FrSnAs (P63mc), (10-10) surface, 3.7 Å film by PBEsol → surface energy σ 0.4 J/m2